Simulation summary

[a collision-limit estimate on PBE0-D3(BJ)] gas-phase reaction Ru(CO)4(thf) → Ru(CO)4 + THF, thf: tetrahydrofuran (remark: not checked against measurements): maximum possible log10 k∞ at 200 °C, k∞ in s⁻¹ = 12.4
[a collision-limit estimate on CCSD(T)//PBE0-D3(BJ)] gas-phase reaction ScI2 → ScI + I (remark: not checked against measurements; a ground state's spin is unsure; the program warned about an electronic state): maximum possible log10 k∞ at 200 °C, k∞ in s⁻¹ = -25.0, maximum possible log10 k∞ at 300 °C, k∞ in s⁻¹ = -18.0, maximum possible log10 k∞ at 400 °C, k∞ in s⁻¹ = -13.1
[a collision-limit estimate on PBE0-D3(BJ)] gas-phase reaction WOCl4(NCMe) → WOCl4 + MeCN, NCMe: acetonitrile (remark: not checked against measurements): maximum possible log10 k∞ at 200 °C, k∞ in s⁻¹ = 10.7, maximum possible log10 k∞ at 300 °C, k∞ in s⁻¹ = 11.8, maximum possible log10 k∞ at 400 °C, k∞ in s⁻¹ = 12.6
[a collision-limit estimate on PBE0-D3(BJ)] gas-phase reaction Pt(C5Me5)Me3 → PtMe3 + C5Me5 (remark: not checked against measurements): maximum possible log10 k∞ at 200 °C, k∞ in s⁻¹ = -12.0, maximum possible log10 k∞ at 300 °C, k∞ in s⁻¹ = -6.3, maximum possible log10 k∞ at 400 °C, k∞ in s⁻¹ = -2.3
[a collision-limit estimate on ωB97M(2)//PBE0-D3(BJ)] gas-phase reaction [AlMe2Et]2 → 2 AlMe2Et (remark: not checked against measurements): maximum possible log10 k∞ at 200 °C, k∞ in s⁻¹ = 12.5
[a collision-limit estimate on PBE0-D3(BJ)] gas-phase reaction Hf(OH)(OMe)3 → Hf(OMe)3 + OH (remark: not checked against measurements): maximum possible log10 k∞ at 200 °C, k∞ in s⁻¹ = -39.6, maximum possible log10 k∞ at 300 °C, k∞ in s⁻¹ = -29.6, maximum possible log10 k∞ at 400 °C, k∞ in s⁻¹ = -22.6
[a collision-limit estimate on CCSD(T)//PBE0-D3(BJ)] gas-phase reaction MoCl3(NMe2)2 → MoCl3(NMe2) + NMe2 (remark: not checked against measurements): maximum possible log10 k∞ at 300 °C, k∞ in s⁻¹ = 0.1, maximum possible log10 k∞ at 400 °C, k∞ in s⁻¹ = 2.9
[a collision-limit estimate on ωB97M(2)//PBE0-D3(BJ)] gas-phase reaction BMe2(CF3) → BMe2 + CF3 (remark: not checked against measurements): maximum possible log10 k∞ at 200 °C, k∞ in s⁻¹ = -29.8, maximum possible log10 k∞ at 300 °C, k∞ in s⁻¹ = -21.1, maximum possible log10 k∞ at 400 °C, k∞ in s⁻¹ = -15.1
[a collision-limit estimate on CCSD(T)//PBE0-D3(BJ)] gas-phase reaction Y(SiH3)Cl2 → YCl2 + SiH3 (remark: not checked against measurements): maximum possible log10 k∞ at 400 °C, k∞ in s⁻¹ = -1.4
[a collision-limit estimate on PBE0-D3(BJ)] gas-phase reaction BCl2(Me-amd) → BCl(Me-amd) + Cl, Me-amd: N,N'-dimethylacetamidinato (remark: not checked against measurements): maximum possible log10 k∞ at 200 °C, k∞ in s⁻¹ = -29.4
[a collision-limit estimate on ωB97M(2)//PBE0-D3(BJ)] gas-phase reaction ZrF(OMe)3 → ZrF(OMe)2 + OMe (remark: not checked against measurements): maximum possible log10 k∞ at 200 °C, k∞ in s⁻¹ = -33.0, maximum possible log10 k∞ at 300 °C, k∞ in s⁻¹ = -23.8, maximum possible log10 k∞ at 400 °C, k∞ in s⁻¹ = -17.3
[a collision-limit estimate on CCSD(T)//PBE0-D3(BJ)] gas-phase reaction Hf(SiH3)(OMe)3 → Hf(OMe)3 + SiH3 (remark: not checked against measurements): maximum possible log10 k∞ at 200 °C, k∞ in s⁻¹ = -12.0, maximum possible log10 k∞ at 300 °C, k∞ in s⁻¹ = -6.6, maximum possible log10 k∞ at 400 °C, k∞ in s⁻¹ = -2.9
[a collision-limit estimate on PBE0-D3(BJ)] gas-phase reaction HfCl(OMe)3 → Hf(OMe)3 + Cl (remark: not checked against measurements): maximum possible log10 k∞ at 200 °C, k∞ in s⁻¹ = -38.7, maximum possible log10 k∞ at 300 °C, k∞ in s⁻¹ = -28.8, maximum possible log10 k∞ at 400 °C, k∞ in s⁻¹ = -21.9
[a collision-limit estimate on ωB97M(2)//PBE0-D3(BJ)] gas-phase reaction [Sr(NEt2)2]2 → 2 Sr(NEt2)2 (remark: not checked against measurements): maximum possible log10 k∞ at 200 °C, k∞ in s⁻¹ = -4.8, maximum possible log10 k∞ at 300 °C, k∞ in s⁻¹ = -0.3, maximum possible log10 k∞ at 400 °C, k∞ in s⁻¹ = 2.9
[a collision-limit estimate on r2SCAN-D4//PBE0-D3(BJ)] gas-phase reaction AlMe2(SiCl3) → AlMe2 + SiCl3 (remark: not checked against measurements): maximum possible log10 k∞ at 200 °C, k∞ in s⁻¹ = -12.7, maximum possible log10 k∞ at 300 °C, k∞ in s⁻¹ = -7.2, maximum possible log10 k∞ at 400 °C, k∞ in s⁻¹ = -3.4
[a collision-limit estimate on r2SCAN-D4//PBE0-D3(BJ)] the gas-phase reaction Ru(CO)4(PF3) → Ru(CO)4 + PF3 (remark: not checked against measurements): maximum possible log10 k∞ at 200 °C, k∞ in s⁻¹ = 3.0, maximum possible log10 k∞ at 300 °C, k∞ in s⁻¹ = 5.8, maximum possible log10 k∞ at 400 °C, k∞ in s⁻¹ = 7.7
[a collision-limit estimate on ωB97M-V//PBE0-D3(BJ)] gas-phase reaction TaCl5(AsH3) → TaCl5 + AsH3 (remark: not checked against measurements): maximum possible log10 k∞ at 200 °C, k∞ in s⁻¹ = 12.3